Calculated properties

r2SCAN shifted to the HSE06 gap predicts that K3Tb(PO4)2 (space group P21/m) has an index of refraction at 21° to the a-axis for a wavelength of 589 nm of 1.65, a refractive index n along [010] at λ = 589 nm of 1.65 and an index of refraction at 589 nm for light polarized 21° from the c-axis of 1.66.
r²SCAN gives Sr2Cu3GaSn4 (space group P-4m2) a computed bandgap energy of 0.00 eV.
r²SCAN predicts that Sr₃Au₂In₉ (space group No. 71) has an unscreened Drude plasma frequency ħω_p of 3.90 eV, a minimum unscreened ħω_p over polarizations of 3.57 eV, a lowest plasmon energy of 10.86 eV, a −ε1/ε2 at 633 nm of 0.36, an αs (opaque sample) of 34 % and a daylight transmission at 10 nm thickness of 19 %.
r²SCAN gives Y3Ag4Sn2Si2 (space group Immm) a Sn 5p PDOS per atom integrated over occupied states of 3.4, a band center ε_5p − EF of occupied Sn states of -2.76 eV, a Si 3p PDOS per atom integrated over occupied states of 3.2 and a band center ε_3p − EF of occupied Si states of -3.07 eV.
r²SCAN gives KEuP₄O₁₂ (space group No. 14) a closest P–O contact distance of 1.48 Å, a closest Eu–O contact distance of 2.33 Å and a closest K–O contact distance of 2.75 Å.
r²SCAN predicts that Ti₂CuGa₃ (space group No. 8) has an average QTAIM atomic volume of Ti of 11.4 Å^3, an average QTAIM atomic volume of Cu of 15.1 Å^3 and an average QTAIM atomic volume of Ga of 17.1 Å^3.
r²SCAN gives FeSn₃Se (space group No. 221) an electron effective mass m* of 0.40 m₀.
r2SCAN+rVV10 gives TaNbSe4 (space group C2/m) a mean atomic volume of 22.1 Å3/atom.
r2SCAN+U predicts that Na₄PuO₅ (space group No. 87) has a magnitude of the spin contribution to the plutonium magnetic moment in the presence of SOC of 1.82 μ_B.
r²SCAN predicts that Ba₆Y₂Ga₄O₁₅ (space group No. 13) has a mean atomic volume of 16.3 Å3/atom.
r²SCAN predicts that Ta₂Mn₃Al (space group No. 194) has an imaginary part of the interband dielectric function at 0.5 eV of 77, an imaginary part of the interband dielectric function at 0.75 eV of 56, an imaginary part of the interband dielectric function at 1 eV of 44, an imaginary part of the interband dielectric function at 1.25 eV of 37, an imaginary part of the interband dielectric function at 1.5 eV of 34 and an imaginary part of the interband dielectric function at 2 eV of 28.
r2SCAN+rVV10 predicts that RbNaAgAs (space group No. 11) has a valence-band separation Ev1 − Ev2 of 0.00 eV.
r²SCAN predicts that SrNiIrCu (space group R3m) has an abs(CQ) for Ni of 32.7 MHz, a highest Ni NQR frequency of 16.3 MHz, a principal EFG component Vzz at the Cu site of 3.10 ×10²¹ V/m², a quadrupole asymmetry parameter for copper of 0.00, an abs(CQ) for Cu of 16.5 MHz and a highest Cu NQR frequency of 8.24 MHz.
r²SCAN predicts that Ca₄PtCu (space group No. 15) has an electronic density of states at the Fermi level N(EF) of 0.53 per eV per atom.
r²SCAN gives K₃SrAc₂O₆ (space group No. 12) a closest Ac–O contact distance of 2.45 Å, a closest Sr–O contact distance of 2.53 Å and a closest K–O contact distance of 2.80 Å.
r²SCAN predicts that Ag₃ScSb₃Se₈ (space group No. 166) has an abs(CQ) for Sb of 36.7 MHz and a highest Sb NQR frequency of 10.9 MHz.
r²SCAN gives Au₃InGaSn (space group No. 11) a volume-normalized absorption cross section of a small nanosphere in water (400–700 nm) of 9.0 μm²/μm³ and a volume-normalized absorption cross section of a small nanosphere in water (700–1350 nm) of 2.1 μm²/μm³.
r2SCAN+rVV10 predicts that Ba₈AgO₂ (space group No. 15) has a principal EFG component Vzz at the Ag site of -1.08 ×10²¹ V/m², a quadrupole asymmetry parameter for silver of 0.66, a principal EFG component Vzz at the O site of -0.58 ×10²¹ V/m², a quadrupole asymmetry parameter for oxygen of 0.91, an abs(CQ) for O of 0.357 MHz and a highest O NQR frequency of 0.096 MHz.
r2SCAN+rVV10 shifted to the HSE06 gap predicts that TlYGeS4 (space group P21/m) has a static index of refraction (electronic only) of 2.46, a high-frequency dielectric constant of 6.04, a refractive index at 589 nm of 2.59, a zero-frequency electronic birefringence Δn(0) of 0.098, a birefringence Δn at 589 nm of 0.108 and an Abbe number (νd) of 14.
r²SCAN gives La₂NbN₃ (space group No. 15) a principal EFG component Vzz at the Nb site of -8.92 ×10²¹ V/m², a quadrupole asymmetry parameter for niobium of 0.49, an abs(CQ) for Nb of 69.0 MHz and a highest Nb NQR frequency of 11.3 MHz.
r²SCAN predicts that Ca(OH)₂ (space group No. 15) has an elastic stiffness C46 of -8.2 GPa.
r²SCAN predicts that Ni₅Pt₂Ga₂ (space group No. 12) has a plasma energy ħω_p of 4.42 eV, an rms Fermi velocity ⟨v_F²⟩^(1/2) of 3.35 ×10⁵ m/s, a λ × ρ0 of 11.2 ×10⁻¹⁶ Ω m², a lowest free-carrier plasma energy of 3.76 eV, a highest plasma frequency ωp in any direction of 4.78 eV and a ρ0λ along the best axis of 9.49 ×10⁻¹⁶ Ω m².
r2SCAN+rVV10 gives Y₂PtTe (space group No. 166) a computed band gap with SOC of 0.00 eV.
r²SCAN gives Ca₄Pd₃Zn (space group No. 25) a Ca 3d partial density of states at the Fermi level per eV per Ca atom of 0.36, a Pd 4d partial density of states at the Fermi level per eV per Pd atom of 0.11 and a Zn 3d partial density of states at the Fermi level per eV per Zn atom of 0.005.